Simulation summary

| Formula | Space group | Functional | Calculated band gap [eV] |
|---|---|---|---|
| Tl2MgCl4 | No. 55 | DFT-HSE06 | 3.64 |
| CaSO4 (calcium sulfate) | No. 160 | DFT-HSE06 | 7.40 |